Calculated properties

TcOsO6 [No. 123], ε_[001] = +0.5%, uniaxial by PET-OMAD-S (machine-learned potential) => average volume per atom 13.0 Å³ per atom
LaSi2NbO8 [No. 119], (100)-plane biaxial strain: +0.8% by HSE06@PBE => calculated E_gap 4.22 eV
MnCs2Te2 [No. 72] by SCAN => net spin moment 1.00 μB per atom
Ti2VMoS8 [P3m1] by optB88-vdW (remark: doubtful: it includes the strain energy of another functional's geometry) => formation energy from the elements -1.19 eV per atom
aluminum niobate (AlNbO4) [No. 60], (001)-plane biaxial strain: -1.2% by DFT-r2SCAN => static k value 71.3 [experiment: unstrained AlNbO4 (C2/m): static permittivity 12 (ceramic, at microwave frequency)]
PdNiGe [P4/nmm] by PW91 => calculated E_gap 0.00 eV
TaTiGe2Si2 [No. 22], ε_[100] = -0.75%, uniaxial by DFT-PBEsol => calculated E_gap 0.00 eV
NiMnMg2 [No. 185] by DFT-PBE => calculated E_CBM − E_VBM over the mesh k-points only (may exceed the true Eg, taken as 0 if below 0.1 eV) 0.00 eV